| crystal | symmetry | case | functional | remark | result |
|---|---|---|---|---|---|
| h-Al2Ti | - | (011) top surface, current along [100], single crystal with fully diffuse surfaces, with the a axis shorter than b | r²SCAN + a Boltzmann size-effect model | not checked against measurements; its bulk resistivity comes from a calculation that missed its lab check | 295 K resistivity of a square nanowire, 5 nm × 5 nm cross-section 40.8 μΩ-cm; 295 K resistivity of a square nanowire, 10 nm × 10 nm cross-section 26.2 μΩ-cm; 295 K resistivity of a square nanowire, 20 nm × 20 nm cross-section 18.7 μΩ-cm |
| tetragonal MgPd5P | P4/mmm, no. 123 | averaged over orientations, single crystal with fully diffuse surfaces | r²SCAN + spin-orbit coupling + a Boltzmann size-effect model | not checked against measurements; its bulk resistivity comes from a calculation that missed its lab check | 295 K resistivity of a square nanowire, 5 nm × 5 nm cross-section 51.9 μΩ-cm; 295 K resistivity of a square nanowire, 10 nm × 10 nm cross-section 31.7 μΩ-cm; 295 K resistivity of a square nanowire, 20 nm × 20 nm cross-section 21.3 μΩ-cm; 295 K resistivity of a square nanowire, 50 nm × 50 nm cross-section 15.2 μΩ-cm |
| LuGe2 | Cmcm | (110) top surface, current in that plane and perpendicular to [001], single crystal with fully diffuse surfaces | r²SCAN + a Boltzmann size-effect model | not checked against measurements; its bulk resistivity comes from a calculation that missed its lab check | 295 K resistivity of a square nanowire, 5 nm × 5 nm cross-section 95.5 μΩ-cm; 295 K resistivity of a square nanowire, 10 nm × 10 nm cross-section 69.2 μΩ-cm; 295 K resistivity of a square nanowire, 20 nm × 20 nm cross-section 56.3 μΩ-cm |
| orthorhombic Cu3Al | Pmmn, no. 59 | averaged over orientations, single crystal with fully diffuse surfaces, with the a axis shorter than b | RPBE + a Boltzmann size-effect model | not checked against measurements; its bulk resistivity comes from a calculation that missed its lab check | 295 K resistivity of a square nanowire, 5 nm × 5 nm cross-section 20.5 μΩ-cm; 295 K resistivity of a square nanowire, 10 nm × 10 nm cross-section 12.8 μΩ-cm; 295 K resistivity of a square nanowire, 20 nm × 20 nm cross-section 8.89 μΩ-cm; 295 K resistivity of a square nanowire, 50 nm × 50 nm cross-section 6.50 μΩ-cm |
| orthorhombic Mo2CoB2 | Immm, no. 71 | (111) top surface, current along [1-10], single crystal with fully diffuse surfaces | r²SCAN + a Boltzmann size-effect model | not checked against measurements; its bulk resistivity comes from a calculation that missed its lab check | 295 K resistivity of a square nanowire, 5 nm × 5 nm cross-section 32.6 μΩ-cm; 295 K resistivity of a square nanowire, 10 nm × 10 nm cross-section 24.8 μΩ-cm; 295 K resistivity of a square nanowire, 20 nm × 20 nm cross-section 20.9 μΩ-cm |
| δ′-Al3Li | - | averaged over orientations, single crystal with fully diffuse surfaces | RPBE + a Boltzmann size-effect model | not checked against measurements; its bulk resistivity comes from a calculation that missed its lab check | 295 K resistivity of a square nanowire, 5 nm × 5 nm cross-section 21.0 μΩ-cm; 295 K resistivity of a square nanowire, 10 nm × 10 nm cross-section 13.0 μΩ-cm; 295 K resistivity of a square nanowire, 20 nm × 20 nm cross-section 8.94 μΩ-cm; 295 K resistivity of a square nanowire, 50 nm × 50 nm cross-section 6.49 μΩ-cm |
| hexagonal Re3N | P-6m2, no. 187 | averaged over orientations, single crystal with fully diffuse surfaces | r²SCAN + a Boltzmann size-effect model | not checked against measurements; its bulk resistivity comes from a calculation that missed its lab check | 295 K resistivity of a square nanowire, 5 nm × 5 nm cross-section 33.0 μΩ-cm; 295 K resistivity of a square nanowire, 10 nm × 10 nm cross-section 23.6 μΩ-cm; 295 K resistivity of a square nanowire, 20 nm × 20 nm cross-section 18.9 μΩ-cm; 295 K resistivity of a square nanowire, 50 nm × 50 nm cross-section 16.3 μΩ-cm |
| tetragonal YCo2B2 | I4/mmm, no. 139 | averaged over orientations, single crystal with fully diffuse surfaces | r²SCAN + a Boltzmann size-effect model | not checked against measurements; its bulk resistivity comes from a calculation that missed its lab check | 295 K resistivity of a square nanowire, 5 nm × 5 nm cross-section 44.6 μΩ-cm; 295 K resistivity of a square nanowire, 10 nm × 10 nm cross-section 28.3 μΩ-cm; 295 K resistivity of a square nanowire, 20 nm × 20 nm cross-section 20.2 μΩ-cm; 295 K resistivity of a square nanowire, 50 nm × 50 nm cross-section 15.5 μΩ-cm |
| Heusler LiIrGa2 | - | (110) top surface, current in that plane and perpendicular to [1-10], single crystal with fully diffuse surfaces | r²SCAN + a Boltzmann size-effect model | not checked against measurements; its bulk resistivity comes from a calculation that missed its lab check | 295 K resistivity of a square nanowire, 5 nm × 5 nm cross-section 35.9 μΩ-cm; 295 K resistivity of a square nanowire, 10 nm × 10 nm cross-section 26.5 μΩ-cm; 295 K resistivity of a square nanowire, 20 nm × 20 nm cross-section 21.8 μΩ-cm |
| Heusler Ni2ZrAl | - | (001) top surface, current in that plane and perpendicular to [110], single crystal with fully diffuse surfaces | RPBE + a Boltzmann size-effect model | not checked against measurements; its bulk resistivity comes from a calculation that missed its lab check; the lattice has imaginary phonons at 295 K in one or more functionals | 295 K resistivity of a square nanowire, 5 nm × 5 nm cross-section 80.6 μΩ-cm; 295 K resistivity of a square nanowire, 10 nm × 10 nm cross-section 69.2 μΩ-cm; 295 K resistivity of a square nanowire, 20 nm × 20 nm cross-section 64.0 μΩ-cm |
| Sm-type lithium | - | averaged over orientations, single crystal with fully diffuse surfaces | PBEsol + a Boltzmann size-effect model | not checked against measurements | 295 K resistivity of a square nanowire, 5 nm × 5 nm cross-section 29.0 μΩ-cm; 295 K resistivity of a square nanowire, 10 nm × 10 nm cross-section 19.4 μΩ-cm; 295 K resistivity of a square nanowire, 20 nm × 20 nm cross-section 14.5 μΩ-cm; 295 K resistivity of a square nanowire, 50 nm × 50 nm cross-section 11.7 μΩ-cm |
| orthorhombic TiNi2Cu | Pmmn, no. 59 | (110) top surface, current in that plane and perpendicular to [001], single crystal with fully diffuse surfaces, with the a axis shorter than b | r²SCAN + a Boltzmann size-effect model | not checked against measurements; its bulk resistivity comes from a calculation that missed its lab check | 295 K resistivity of a square nanowire, 5 nm × 5 nm cross-section 26.8 μΩ-cm; 295 K resistivity of a square nanowire, 10 nm × 10 nm cross-section 19.1 μΩ-cm; 295 K resistivity of a square nanowire, 20 nm × 20 nm cross-section 15.2 μΩ-cm |
| Ru2B3 | P63/mmc | (10-10) top surface, current in that plane and perpendicular to [-12-10], single crystal with fully diffuse surfaces | r²SCAN + a Boltzmann size-effect model | not checked against measurements; its bulk resistivity comes from a calculation that missed its lab check | 295 K resistivity of a square nanowire, 5 nm × 5 nm cross-section 21.1 μΩ-cm; 295 K resistivity of a square nanowire, 10 nm × 10 nm cross-section 15.2 μΩ-cm; 295 K resistivity of a square nanowire, 20 nm × 20 nm cross-section 11.9 μΩ-cm |
| C49 zirconium disilicide | - | (001) top surface, current in that plane and perpendicular to [100], single crystal with fully diffuse surfaces | r²SCAN + a Boltzmann size-effect model | not checked against measurements; its bulk resistivity comes from a calculation that missed its lab check | 295 K resistivity of a square nanowire, 5 nm × 5 nm cross-section 121 μΩ-cm; 295 K resistivity of a square nanowire, 10 nm × 10 nm cross-section 77.4 μΩ-cm; 295 K resistivity of a square nanowire, 20 nm × 20 nm cross-section 55.0 μΩ-cm |
| C54 titanium digermanide | - | (111) top surface, current along [1-10], single crystal with fully diffuse surfaces, with a the shortest axis and c the longest | r²SCAN + a Boltzmann size-effect model | not checked against measurements; its bulk resistivity comes from a calculation that missed its lab check | 295 K resistivity of a square nanowire, 5 nm × 5 nm cross-section 38.8 μΩ-cm; 295 K resistivity of a square nanowire, 10 nm × 10 nm cross-section 26.6 μΩ-cm; 295 K resistivity of a square nanowire, 20 nm × 20 nm cross-section 20.3 μΩ-cm |
| orthorhombic Al6Re | Cmcm, no. 63 | averaged over orientations, single crystal with fully diffuse surfaces | r²SCAN + a Boltzmann size-effect model | not checked against measurements; its bulk resistivity comes from a calculation that missed its lab check | 295 K resistivity of a square nanowire, 5 nm × 5 nm cross-section 124 μΩ-cm; 295 K resistivity of a square nanowire, 10 nm × 10 nm cross-section 89.0 μΩ-cm; 295 K resistivity of a square nanowire, 20 nm × 20 nm cross-section 71.5 μΩ-cm; 295 K resistivity of a square nanowire, 50 nm × 50 nm cross-section 61.5 μΩ-cm |
| L10 PtCd | - | (001) top surface, current along [100], single crystal with fully diffuse surfaces | r²SCAN + a Boltzmann size-effect model | not checked against measurements; its bulk resistivity comes from a calculation that missed its lab check | 295 K resistivity of a square nanowire, 5 nm × 5 nm cross-section 36.6 μΩ-cm; 295 K resistivity of a square nanowire, 10 nm × 10 nm cross-section 20.9 μΩ-cm; 295 K resistivity of a square nanowire, 20 nm × 20 nm cross-section 12.7 μΩ-cm |
| FeB-type hafnium monosilicide | Pnma, no. 62 | (110) top surface, current along [001], single crystal with fully diffuse surfaces | r²SCAN + a Boltzmann size-effect model | not checked against measurements; its bulk resistivity comes from a calculation that missed its lab check | 295 K resistivity of a square nanowire, 5 nm × 5 nm cross-section 79.0 μΩ-cm; 295 K resistivity of a square nanowire, 10 nm × 10 nm cross-section 48.9 μΩ-cm; 295 K resistivity of a square nanowire, 20 nm × 20 nm cross-section 33.3 μΩ-cm |
| A15 Mo3Sn | Pm-3n, no. 223 | averaged over orientations, single crystal with fully diffuse surfaces | RPBE + a Boltzmann size-effect model | not checked against measurements; its bulk resistivity comes from a calculation that missed its lab check | 295 K resistivity of a square nanowire, 5 nm × 5 nm cross-section 38.9 μΩ-cm; 295 K resistivity of a square nanowire, 10 nm × 10 nm cross-section 28.9 μΩ-cm; 295 K resistivity of a square nanowire, 20 nm × 20 nm cross-section 24.1 μΩ-cm; 295 K resistivity of a square nanowire, 50 nm × 50 nm cross-section 21.4 μΩ-cm |
| hcp Re | P63/mmc | (10-10) top surface, current in that plane and perpendicular to [-12-10], single crystal with fully diffuse surfaces | PBEsol + a Boltzmann size-effect model | not checked against measurements; the lattice has imaginary phonons at 295 K in one or more functionals | 295 K resistivity of a square nanowire, 5 nm × 5 nm cross-section 18.0 μΩ-cm; 295 K resistivity of a square nanowire, 10 nm × 10 nm cross-section 13.8 μΩ-cm; 295 K resistivity of a square nanowire, 20 nm × 20 nm cross-section 11.7 μΩ-cm |
| orthorhombic Al2NiSc | Cmcm, no. 63 | (110) top surface, current in that plane and perpendicular to [1-10], single crystal with fully diffuse surfaces | r²SCAN + a Boltzmann size-effect model | not checked against measurements; its bulk resistivity comes from a calculation that missed its lab check | 295 K resistivity of a square nanowire, 5 nm × 5 nm cross-section 69.7 μΩ-cm; 295 K resistivity of a square nanowire, 10 nm × 10 nm cross-section 48.1 μΩ-cm; 295 K resistivity of a square nanowire, 20 nm × 20 nm cross-section 36.5 μΩ-cm |
| Ta2Si | I4/mcm | averaged over orientations, single crystal with fully diffuse surfaces | r²SCAN + a Boltzmann size-effect model | not checked against measurements; its bulk resistivity comes from a calculation that missed its lab check | 295 K resistivity of a square nanowire, 5 nm × 5 nm cross-section 71.7 μΩ-cm; 295 K resistivity of a square nanowire, 10 nm × 10 nm cross-section 54.2 μΩ-cm; 295 K resistivity of a square nanowire, 20 nm × 20 nm cross-section 45.6 μΩ-cm; 295 K resistivity of a square nanowire, 50 nm × 50 nm cross-section 40.8 μΩ-cm |
| θ-CuAl2 | I4/mcm | (100) top surface, current in that plane and perpendicular to [001], single crystal with fully diffuse surfaces | r²SCAN + a Boltzmann size-effect model | not checked against measurements; its bulk resistivity comes from a calculation that missed its lab check | 295 K resistivity of a square nanowire, 5 nm × 5 nm cross-section 25.8 μΩ-cm; 295 K resistivity of a square nanowire, 10 nm × 10 nm cross-section 15.5 μΩ-cm; 295 K resistivity of a square nanowire, 20 nm × 20 nm cross-section 10.3 μΩ-cm |
| L12 Al3Lu | - | averaged over orientations, single crystal with fully diffuse surfaces | PBEsol + a Boltzmann size-effect model | not checked against measurements; its bulk resistivity comes from a calculation that missed its lab check | 295 K resistivity of a square nanowire, 5 nm × 5 nm cross-section 32.0 μΩ-cm; 295 K resistivity of a square nanowire, 10 nm × 10 nm cross-section 19.8 μΩ-cm; 295 K resistivity of a square nanowire, 20 nm × 20 nm cross-section 13.5 μΩ-cm; 295 K resistivity of a square nanowire, 50 nm × 50 nm cross-section 9.66 μΩ-cm |